Simulation summary

a shorted capacitor of tetragonal (P4mm) PbZr0.5Ti0.5O3 (001) between Ni-ended NiAl(001) electrodes, 16 cation planes thick, ending in (Zr,Ti)O2 below and PbO above, ordered alloy, CsCl-type NiAl strained to fit the film, abrupt single-domain model, polarized away from the top interface by r2SCAN+rVV10 (remark: the same calculation in HSE06 missed its lab check; carriers spilled into the film in r2SCAN+rVV10, so barriers and fields reflect a pinned band edge, not the interface) → Schottky barrier for electrons ΦBn (P away from the contact) 1.65 eV, n-type SBH (polarization into the interface) -0.12 eV, hole Schottky barrier height with polarization pointing away from the interface 1.18 eV, φBp at the interface where P points from the film into the electrode 2.95 eV
the reaction WOCl4* → WOCl3* + Cl* on Si-terminated tetragonal WSi2(112) precovered with 5.6 I per nm², 1.24 nm² cell by RPBE//rev-vdW-DF2 (remark: the surface itself rearranges; the layer rearranges into a higher form than its reference, and a lower one may exist; the layer has a lower arrangement that the search missed; the barrier may be too high, as the path starts above the reactants' lowest state; the saddle has no imaginary mode on a rigid slab; may include a further rebuilding of the surface; the reactant is unbound in this method, so this means little) → forward activation barrier from the adsorbed reactant 0.96 eV
As_In near the HfO2/In-terminated InAs(001) interface, 6.7 Å into the InAs from interface 2, the lower cation-terminated (001) face of InAs against HfO2, at a site bonded to 4 As by DFT-r2SCAN (remark: one site in one model; the same calculation in HSE06 missed its lab check) → spacing of the (q/q−1) and (q+1/q) charge transition levels, U_eff = ε(q/q−1) − ε(q+1/q), at q = +1 0.29 eV
AlN in the flat-layer P6_3/mmc-type hexagonal structure (planarity imposed), with Zn on 8.33% and Ti on 8.33% of cation sites, epitaxially strained to the (0001) plane of the wurtzite phase at +3% biaxial strain, single Al40Zn4Ti4N48 SQS by r2SCAN+rVV10 (remark: not checked against measurements) → a-axis lattice parameter 3.232 Å, c lattice parameter 4.311 Å
aqueous oxidation of the Si(OH)F-Si back bond at an edge site of an H-capped Si10 cluster modelling silicon (100), by H2O2 with HCl, stepwise oxidation by 1 molar preassociated etchant with 3 added explicit waters by r2SCAN-D4/SMD//B3LYP-D4 (remark: this method missed its lab check) → overall free-energy barrier ΔG‡ (25 °C, largest climb from the reactants or any earlier minimum) 48.8 kJ mol⁻¹, base-10 logarithm of the per-bond Eyring rate in s⁻¹ at 25 °C and a pre-associated etchant concentration of 1 mol L⁻¹ 4.3
monoclinic ZrO2 (P21/c), Pb on Zr's site, net spin 0 μB at charge 0 and 1 μB at charge -1 by DD-r2SCAN (remark: one charge is never the lowest (negative U); the host also self-traps holes; such barriers missed their lab check, and real ones can be far lower) → classical hole trapping barrier from configuration-coordinate potential energy curves, defect charge -1 before capture 1.63 eV, Marcus barrier height for hole trapping at the defect with charge -1 1.26 eV
β-Si3N4(0001) with 6.0 NH2 and 6.0 NH per nm², reaction N-H* + Y(MeCp)3 → N-Y(MeCp)2* + MeCpH (first ligand exchange), 1.50 nm² cell by HSE06-D3(BJ)//r2SCAN+rVV10 (remark: not checked against measurements) → reactant Ead (negative for exothermic adsorption) -1.16 eV, energy of reaction ΔEr (reactants and products both separated) 0.39 eV, E_rxn at the preferred site among those considered (non-interacting reactants to non-interacting products) 0.15 eV, pre-desorption reaction energy E_rxn (vs. separated reactants) -0.15 eV, gaseous product desorption energy 0.54 eV
C-site O near the boundary between SiO2 and polar-face 4H-SiC, 3.6 Å into 4H-SiC from interface 2 (C face, (000-1), 4H-SiC/SiO2), site bonded to 4 Si by TASK (remark: one site in one model; the same calculation in HSE06 missed its lab check) → (+2/0) charge transition level above the VBM of 4H-SiC 0.93 eV
antipolar orthorhombic (Pbca) Hf0.5Zr0.5O2 with Ge on 3.12% of the cation sites and Ti on 3.12% of the cation sites, stress-free, one quasi-random Hf15Zr15GeTiO64 cell by r2SCAN+rVV10 → cell volume per cation 32.91 Å³
pristine Al(110) after an uptake of 4.4 F atoms nm⁻², recoil ejection of AlF2 from the surface, T = 0 K, supercell area 0.90 nm², outward normal recoil of the whole AlF2 species, with its Al atom 1.43 Å deeper than the topmost atom and 2 Al–F bonds to the surface by r2SCAN molecular dynamics (remark: this method missed its lab check on differences between elements' cohesive energies; the threshold for a recoil of one of its atoms alone could be quite different) → min. recoil energy required for ejection 8.89 eV, ratio of threshold recoil energy to frozen-atom removal energy 2.00
the reaction Ru(acac)(CO)* → Ru(CO)* + acac* on Al/Ru-terminated RuAl(110), acac: acetylacetonate by harmonic transition-state theory on r2SCAN+rVV10//rev-vdW-DF2 (remark: the same calculation in rev-vdW-DF2 missed its lab check on barriers; the saddle has no imaginary mode on a rigid slab; the slab's lower magnetic state isn't used) → lg(k_fwd/s⁻¹) at 200 °C 4.1, lg(k_fwd/s⁻¹) at 300 °C 5.7, lg(k_fwd/s⁻¹) at 400 °C 6.9, log10 kb (s⁻¹ per site, unit coverages) at 300 °C 9.3
O vacancy near the interface of amorphous Al2O3 on one-layer WSe2, molecular O2 reference state, Fermi level at Ev of the WSe2 monolayer, site bonded to 3 Al lying 1.7 Å into amorphous Al2O3 from interface 1 by HISS (remark: one site in one model; not checked against measurements) → formation energy of the defect with charge q = +1 5.64 eV, formation energy of the defect with charge q = 0 5.58 eV
AlN(10-10) passivated with one OH group on every outermost Al and one H atom on every outermost N, band of the Al-O stretch of OH bonded to Al (mixed with the bend of OH bonded to Al; 3 modes per cell) at the reacting site before the step O-H* + Hf(NMe2)4 → O-Hf(NMe2)3* + HNMe2, in-plane cell area of 0.9 nm² by rev-vdW-DF2 (remark: not checked against measurements) → out-of-plane IR intensity per cell 160 km/mol
reaction Ru(acac)2(CO)2* + O* → Ru(acac)2(CO)* + CO2* on Ru(10-11), acac: acetylacetonate by optB88-vdW//rev-vdW-DF2 (remark: this method puts whole depositions too far uphill) → reaction energy with each species adsorbed separately 0.34 eV
tetragonal P42/nmc HfO2 with V substituting 12.5% of the cation sites and N substituting 6.25% of the anion sites, fully relaxed, single Hf28V4O60N4 SQS by DFT-PBEsol (remark: the same calculation in r2SCAN+rVV10 missed its lab check; the tetragonal cell is distorted, and is tetragonal only on average) → mean static dielectric constant at fixed strain 34.6, minimum principal value of the static relative permittivity tensor at fixed strain 20.6, ε2^S (static, ε1^S ≤ ε2^S ≤ ε3^S, principal values) 38.4, maximum principal value of the clamped static dielectric tensor (constant strain) 44.8
Pt2Al3 (P-3m1), C at a vacancy of Pt near Pt on Al's site, replacing one 2d Al atom by DFT-r2SCAN → distance of the C defect from the nearest ideal Pt lattice position 0.93 Å
amorphous In-Zn-O with In:Zn = 1:1, Zn atom (bonded to 3 O; to 4 O without the defect; 2.25 Å from the defect) at an O vacancy holding one H (charge -1; as H on metal; the missing O was bonded to 1 In and 3 Zn; nearest metals Zn at 2.2 Å, Zn at 2.2 Å, Zn at 2.2 Å, In at 2.3 Å and Zn at 2.7 Å) by LAK on r2SCAN geometries (remark: such values missed their lab check; a learned potential made the glass; it may ionize in a larger cell; metals trap two of the electrons, and in HSE06 such forms are almost never as stable as charge +1) → C_Q(⁶⁷Zn) 21.7 MHz
gas-phase dissociative electron attachment e⁻ + ScCl2(OSiMe3) → ScCl(OSiMe3)⁻ + Cl by B2GP-PLYP-D3(BJ)//ωB97X-D3(BJ) (remark: not checked against measurements) → 0 K thermochemical threshold energy 4.15 eV
amorphous In-Zn-O with In:Zn = 1:2, Zn atom (bonded to 4 O; 3.39 Å from the defect) at an O vacancy with one H 2.5 Å away (charge -1; as H on metal; the missing O was bonded to 1 In and 3 Zn; the metals nearest to the vacant site are In at 1.6 Å, Zn at 1.8 Å, Zn at 1.8 Å, Zn at 2.1 Å and In at 3.4 Å) by HSE06 on r2SCAN geometries (remark: such values missed their lab check; a learned potential made the glass; it may ionize in a larger cell; metals trap two of the electrons, and in HSE06 such forms are almost never as stable as charge +1) → C_Q(⁶⁷Zn) -10.3 MHz
Co(CO)2 adsorbed on Al/Co-terminated CoAl(110) precovered with 5.5 AlCl per nm², 0.91 nm² cell by RPBE//rev-vdW-DF2 (remark: the same calculation in rev-vdW-DF2 missed its lab check on clean surfaces; the layer rearranges into a higher form than its reference, and a lower one may exist) → E_f (vs. Co(s), CH4(g), H2O(g), H2(g)) 2.80 eV
gaseous ZnEt(nPr), name: ethyl(propyl)zinc by binary-encounter-Bethe (BEB) theory on G0W0 levels//ωB97X-D3(BJ) (remark: not checked against measurements) → ⟨σ_ion v⟩ for Maxwellian electrons at kT_e = 2 eV 4.9e-16 m³/s, ⟨σ_ion v⟩ for Maxwellian electrons at kT_e = 3 eV 3.8e-15 m³/s, ⟨σ_ion v⟩ for Maxwellian electrons at kT_e = 5 eV 2.4e-14 m³/s, ⟨σ_ion v⟩ for Maxwellian electrons at kT_e = 10 eV 1.3e-13 m³/s
amorphous mixed oxide of indium, gallium and zinc in the atomic proportions 1:4:1, O atom (bonded to 2 Ga and 1 Zn; 2.69 Å from the defect) at an O vacancy (charge 0; the missing O was bonded to 3 Ga; nearest metals Ga at 1.5 Å, Ga at 1.6 Å, Ga at 2.6 Å, Ga at 3.5 Å and Zn at 3.5 Å) by DFT-r2SCAN (remark: not checked against measurements; a learned potential made the glass; with the core hole its sign may differ) → initial-state O 1s binding energy relative to the average for oxygen in the defect-free film -0.50 eV, O 1s binding energy shift without final-state effects, relative to the same atom in the absence of the defect 0.38 eV
TaI5 + SiHCl3 → Ta(SiCl3)I4 + HI silylation transition state in the gas phase, singlet pathway by ωB97X-D3(BJ) → length of the forming H–I bond 1.69 Å, Mayer bond order of the developing hydrogen–iodine bond 0.68
N(CH3)4⁺-assisted Si–N cleavage by aqueous OH⁻ in the Si(CH2SiH3)(OH)2-NHSiH3 model of SiCN, 3 additional explicit water molecules, 1 M preassociated etchant, associative pathway by ωB97M-V/SMD//B3LYP-D4 (remark: this method missed its lab check; ωB97M-V's Si-N barriers are far below those from measured etch rates) → overall free-energy barrier ΔG‡ (25 °C, largest climb from the reactants or any earlier minimum) 67.3 kJ mol⁻¹, base-10 logarithm of the per-bond Eyring rate in s⁻¹ at 25 °C and a pre-associated etchant concentration of 1 mol L⁻¹ 1.0